At the PBEsol level, RbCdClBr2 (space group P21/m) ((001)-plane biaxial strain: -1.5%) shows a calculated band gap of 2.98 eV.

At the r2SCAN level, full-Heusler TaFe2Al (biaxially strained by +2.4% in the (110) plane, cell otherwise fixed) shows a calculated band gap of 0.57 eV.